Crystal	Space group	Theory	Computed least direct gap [eV]	Computed band gap with spin-orbit coupling [eV]	Density [g/cm³]	Energy above competing phases [meV/atom]
orthorhombic RbGe₂SiP₃	#26	HSEsol	2.17	2.17	3.27	3